DFT results

Crystal; Symmetry; Case; Method; Remark; Effective mass of electrons [m_0]
orthorhombic Y₃InAlN₅; Imm2, no. 44; -; LDA; -; 0.32
berlinite AlPO₄; P3₁21, no. 152; -; revPBE+D3(BJ); -; 0.54
triclinic Zn₄SiGe₃N₈; P1, no. 1; -; LDA; -; 0.24
rhombohedral Ni₂TiSnO₆; R3, no. 146; -; GGA-PBEsol; -; 1.68
CsRbO6Cl2; R3m; -; PBE+D3; doubtful: it relaxed to a cell whose proportions differ from the given one's by over 8%; 1.41
orthorhombic K₂ReI₃Cl₃; Fmm2, no. 42; -; RPBE; doubtful; 1.19
hexagonal WS₂; P6₃/mmc, no. 194; sheet, layer number N = 1; LDA; -; 0.31
tetragonal BaSrTiSnO₆; I4̄, no. 82; -; GGA-PBE; -; 0.52
rhombohedral MgZn₃SnSiO₈; R3m, no. 160; -; GGA-PBEsol; -; 0.26
monoclinic Sc₅AlN₆; P2/m, no. 10; -; r²SCAN; doubtful; 0.26
La5YTa2O14; C2/m; -; r²SCAN; doubtful; 1.50
monoclinic YScTa₂O₈; P2, no. 3; -; r²SCAN; doubtful; 1.89
monoclinic Hf₂TiSnO₈; P2, no. 3; -; LDA; doubtful; 1.12
triclinic Ge₄HfSn₂SiO₁₆; P1, no. 1; -; GGA-PBEsol; -; 0.58
AgMg2GaS4; Pmn21; -; r²SCAN; -; 0.24
tetragonal Al₃As₂P; I4̄m2, no. 119; -; r²SCAN; doubtful; 0.32
cubic CsRbPdCl₆; F4̄3m, no. 216; -; PBEsol+SOC; -; 0.79
monoclinic SnPtSSe₃; Pm, no. 6; sheet, 4L; GGA-PBEsol; doubtful: the gap is so narrow that the bands may be inverted; 0.60
monoclinic In₂GaAl₂As₅; Cm, no. 8; -; GGA-PBEsol; -; 0.04
monoclinic Ga₃Al₂AsSb₄; Cm, no. 8; -; GGA-PBEsol; -; 0.04
3R-MoS2; R3m; sheet, 1 layer; non-SCC DFTB+LJ (tight binding); -; 0.61
bismuthinite (Bi₂S₃); -; sheet, layer number N = 1; r²SCAN+D3(BJ); -; 0.36
trigonal Sn₄TeS₃Se₄; P3m1, no. 156; sheet, 2L; optB86b-vdW; -; 0.32
orthorhombic W₂S₃Te; Pmc2₁, no. 26; -; r²SCAN+D3(BJ); doubtful; 0.53